DFT results

Task: estimate the PBE+D3(BJ) result for t-Te (-1.6% isotropic strain within the (0001) plane).
Answer: unit cell dimension a 4.229 Å, unit-cell parameter c 6.028 Å, calculated density 6.809 g/cm^3, mean NN distance 2.914 Å, shortest Te–X distance (X in the first shell) 2.914 Å and largest Te–ligand distance in the first coordination shell 2.914 Å
In the lab, unstrained Te (hexagonal chains, P3121) shows a density of 6.25 g/cm³ (298 K). In the lab, unstrained Te (hexagonal, P3121) shows a = 4.457, c = 5.927 Å.